Computed values

When tetragonal Sc2Cu3 (I4/mmm, no. 139) is calculated with DFT (r2SCAN), the B_0 is 105 GPa.
We ran DFT (r2SCAN) on orthorhombic MnFeP and found that its ratio of the second-largest to the largest principal plasma energy is 0.79, its α_sol (flat surface) is 46 %, its daylight transmittance at a film thickness of 200 nm is 0.00 %, its −ε_1/ε_2 at 555 nm is 0.00, its reflectance at 555 nm is 55 % and its reflectance difference between polarizations at 555 nm is 5 points.
We ran DFT (r2SCAN) on orthorhombic ZnHfN2 (Pna21, no. 33) and found that its formation enthalpy is -1.1 eV atom⁻¹.
We ran DFT (r2SCAN) on monoclinic Mn5Ga6(110) (C2/m, no. 12) and found that its specific surface energy is 1.3 J m-2.
We ran r²SCAN+U+rVV10 on MnMoTeO6 (P21212) and found that its average volume per atom is 13 Å3/atom.
When monoclinic Sm2Si2O7 (P21/c, no. 14) is calculated with DFT (r2SCAN), the shear modulus is 55 GPa and the modulus of elasticity in tension is 142 GPa.
When monoclinic Na2Ni3O6 (C2/m, no. 12) (temperature: 300, mass of: Na, mass: 7.0) is calculated with Boltzmann equation in r²SCAN+U, with Na's mass set to 7, the average phonon linewidth-to-frequency ratio at 300 K from the r2SCAN+U Boltzmann transport equation with the mass of one element modified is 0.97 %, the off-diagonal fraction of the phonon thermal conductivity at 300 K in an r2SCAN+U BTE calculation with the mass of one atomic species changed is 2.57 %, the proportion of heat-carrying phonon scattering caused by 4-phonon interactions at 300 K (Peierls-Boltzmann equation, r2SCAN with a Hubbard U correction, one element assigned a different mass) is 4.2 % and the phonon mean free path at 50% cumulative lattice thermal conductivity at 300 K (BTE, r2SCAN+U, one element's mass changed) is 36.7 nm.
We ran r²SCAN+U on Mn2FeSbO6 (P21/c) and found that its formation enthalpy is -1.8 eV atom⁻¹.
We ran DFT (r2SCAN) on orthorhombic Co2AlB2 (Cmmm, no. 65) and found that its density ρ is 6.25 g/cm^3, its decomposition energy (negative if stable) is 69 meV/atom, its energy of cohesion is 5.35 eV atom⁻¹ and its density of states at the Fermi level is 0.36 per eV per atom.
We ran PBEsol, with HSE06's band energies on rhombohedral TbBiSe3 (R3m, no. 160) and found that its weighted electron mobility μ(m*_DOS/m_e)^(3/2) is 24 cm²/(V s) and its mobility of electrons parallel to the crystallographic c axis is 41 cm²/(V s).
We ran HSE06, with r²SCAN's spin-orbit correction on orthorhombic ZnSnN2 (Pna21, no. 33) and found that its theoretical bandgap of the photodiode absorber is 1.34 eV.
We ran Eliashberg theory (on r²SCAN's linear response, with PBEsol's spin-orbit correction) on SrAuSi3 (I4mm) and found that its electron–phonon coupling constant times mean square phonon energy (r2SCAN, including any spin–orbit correction) is 304 meV² and its logarithmic average phonon frequency ω_log in r2SCAN, including any spin-orbit correction is 18.7 meV.
When L21 Ni2TaAl is calculated with DFT (PBEsol), the magnetization M is 0.0 μB per atom.
We ran r²SCAN+rVV10, with independent particles on orthorhombic FeCo3Ge (Cmcm, no. 63) and found that its film extinction coefficient at 365 nm is 2.79 and its n_film(365 nm) is 2.43.
When CuVO4 (Imma) is calculated with r²SCAN+U+rVV10, the density ρ is 4.65 g/cm^3 and the decomposition energy (negative if stable) is 130 meV/atom.
We ran DFT (r2SCAN) on tetragonal Nb5Si3(411) (I4/mcm, no. 140) and found that its specific surface energy is 2.4 J m-2.
We ran DFT (r2SCAN) on monoclinic HgZn2Te3 (Cc, no. 9) and found that its lattice thermal conductivity along the most conductive direction at 300 K (BTE, r2SCAN) is 1.89 W/m-K.
We ran Boltzmann equation in r²SCAN on orthorhombic Li2GeO3 (Cmc21, no. 36) and found that its relative coherence contribution to the lattice thermal conductivity at 300 K (BTE, r2SCAN) is 3.00 %, its ratio of maximum to minimum directional lattice thermal conductivity at 300 K from the Boltzmann transport equation with the r2SCAN functional is 1.74, its smallest principal value of the lattice thermal conductivity tensor at 300 K from the Boltzmann transport equation with r²SCAN is 9.86 W/m-K, its average phonon linewidth-to-frequency ratio at 300 K from the Boltzmann transport equation with r2SCAN is 1.40 % and its lattice thermal conductivity (κ_xx + κ_yy + κ_zz)/3 at 300 K in r2SCAN is 13.0 W/m-K.
When the (10-10) surface of Hf2ZrN (P63/mmc) is calculated with DFT (r2SCAN), the specific surface energy is 1.8 J m-2.
We ran r²SCAN, with a whole hole on rhombohedral Ba2PbCeO6 (R-3, no. 148) (element: O, hole: whole) and found that its first-inflection energy of the oxygen K absorption edge with a full 1s core hole is 529.4 eV, its energy of the first absorption maximum at the oxygen K edge in the full-core-hole (FCH) approximation is 530.1 eV, its full-core-hole (FCH) O 1s photoabsorption cross section at the lowest-energy peak is 0.586 Mb and its energy of the strongest O K-edge peak (full core hole) is 533.2 eV.
We ran G0W0 with the Bethe-Salpeter equation (from r²SCAN) on orthorhombic Li2SiO3 (Cmc21, no. 36) (remark: estimated for the indirect exciton, with the direct one at 8.12 eV) and found that its theoretical E_g^opt (G0W0+BSE) is 7.76 eV.
We ran DFT (r2SCAN) on hexagonal TaSi2(22-43) and found that its work function Φ is 4.5 eV. In experiments on TaSi2 (P6222), the work function is 4.71 eV (298 K).
We ran DFT (r2SCAN) on orthorhombic Ba2CdS3 (Pnma, no. 62) and found that its density ρ is 4.71 g/cm^3, its decomposition energy (negative if stable) is -24 meV/atom and its energy of cohesion is 4.25 eV atom⁻¹.
When monoclinic CaDyScSe4 (P2/m, no. 10) is calculated with DFT (r2SCAN), the B_0 is 48 GPa.